{"formula": "wurtzite GaN", "case": "mercury substitutional on gallium, charge +1, spin 1, about Cs symmetry", "xc": "r2SCAN on HSE06 geometries", "total gallium spin population [electrons]": -0.04, "total mercury spin population [electrons]": 0.14, "total nitrogen spin population [electrons]": 1.90}
{"formula": "zinc-blende GaP", "sg": "F-43m, no. 216", "case": "lithium substitutional on gallium, charge -1, spin 1/2, about C3v symmetry", "xc": "r2SCAN on HSE06 geometries", "total gallium spin population [electrons]": 0.06, "total lithium spin population [electrons]": 0.05, "total phosphorus spin population [electrons]": 0.89}